First-principles data

Calculations on neutral H at an interstitial site (H_i) in ZrHf3C4 [P4/mmm] (32 atoms per supercell) with HISS yield an average DOS within approximately ±0.4 eV of the Fermi level of 0.088 states/eV per atom.

With r²SCAN, we obtain for a Re-on-Mo substitution (Re_Mo) (site 6 of 7) in Mo13Nb3 [Amm2] (1/26 substitution) an average DOS within approximately ±0.4 eV of the Fermi level of 0.522 states/eV per atom.

Calculations on a neutral B interstitial in AuNiSb [F-43m] (24-atom cell) with r²SCAN+SOC yield an average DOS within approximately ±0.4 eV of the Fermi level of 0.460 states/eV per atom.

Calculations on HfNbTi2O8 [Immm] with TM yield an average DOS within approximately ±0.4 eV of the Fermi level of 0.368 states/eV per atom, a spin polarisation near the Fermi level of 44.75 % and a largest local magnetic moment (spin contribution) of 0.311 μB.